Computed values

* nitrogen-on-oxygen substitutional defect in amorphous indium-gallium-zinc oxide (In:Ga:Zn molar ratio of 1:1:2), O site originally coordinated by three Zn (1.93, 2.01, 2.11 Å) and one In (2.08 Å): DD-PBE0 (remark: a learned potential made the glass; not checked against measurements, and a related check on crystals missed; a single hole may be bound too weakly; one site in one model) trap depth Ec − Et (+1/0) 1.23 eV, trap depth Ec − Et (0/−1) 1.00 eV, trap level Et − Ev (+1/0) 2.27 eV, trap level Et − Ev (0/−1) 2.50 eV
* an isolated pair of neutral Cr and Ir atoms, lowest electronic state found, relative to the separate atoms: scalar-relativistic PBE0 (remark: not checked against measurements; lacks spin-orbit coupling, which matters here) interatomic potential at 1 Å 135.7 eV, interatomic potential at 1.1 Å 80.27 eV, interatomic potential at 1.2 Å 46.59 eV, interatomic potential at 1.3 Å 26.20 eV, interatomic potential at 1.4 Å 14.05 eV, interatomic potential at 1.5 Å 6.916 eV
* Ti₅Si₃ (P6₃/mcm, #193), Si excess of 0.2 at.%: RPBE + transition-state theory with r2SCAN vibrations (remark: the same calculation in r2SCAN missed its lab check on diffusion in compounds; a lower path may exist) Arrhenius activation energy of the c-axis mass-transport diffusion coefficient of Si (not the tracer coefficient) at 300 °C 2.37 eV, log₁₀(Dc / cm² s⁻¹) for net Si transport at 100 °C (non-tracer) -34.3, log₁₀(Dc / cm² s⁻¹) for net Si transport at 300 °C (non-tracer) -23.1, log₁₀(Dc / cm² s⁻¹) for net Si transport at 400 °C (non-tracer) -20.0
* CuAl (C2/m, #12), Ti atom occupying a Cu lattice site (TiCu), Cu site, Wyckoff position 4i, nearest neighbor Al at 2.49 Å, β = 125°: RPBE + defect scattering theory (remark: not checked against measurements) average residual resistivity per at.% over crystal directions, dilute limit 38.3 μΩ cm per at.%